TaN-electrode MIM stack, TaN(001)/a-Al2O3/TaN(001), IF1
functional: r2SCAN
remark: one small model of the interface; the same calculation in HSE06 failed its lab check
E_CBM(oxide) − EF: 0.44 eV

stack of orthorhombic Hf0.5Zr0.5O2 between W(001) electrodes, IF1
functional: HSE06
remark: one small model of the interface; this method failed its lab check
E_CBM(oxide) − EF: 1.09 eV

Ti3AlC-electrode MIM stack, Ti3AlC(001)/a-HfO2/Ti3AlC(001), IF2
functional: HSE06
remark: one small model of the interface; run without spin; this method failed its lab check
E_CBM(oxide) − EF: 0.87 eV

amorphous SiO2 layer between (110)-oriented tungsten electrodes with an added O coverage of 1.8 nm⁻², IF1
functional: r2SCAN
remark: one small model of the interface; the same calculation in HSE06 failed its lab check
E_CBM(oxide) − EF: 2.51 eV

amorphous HfO2 layer between (110)-oriented tungsten electrodes with an added O coverage of 6.2 nm⁻², IF1
functional: LAK
remark: one small model of the interface; the same calculation in HSE06 failed its lab check
E_CBM(oxide) − EF: 1.11 eV

platinum-electrode MIM stack, Pt(111)/a-HfO2/Pt(111), IF1
functional: r2SCAN
remark: one small model of the interface; the same calculation in HSE06 failed its lab check
E_CBM(oxide) − EF: 2.70 eV

stack of monoclinic HfO2(001) between TiN(111) electrodes, IF1
functional: r2SCAN
remark: one small model of the interface; the same calculation in HSE06 failed its lab check
E_CBM(oxide) − EF: 0.50 eV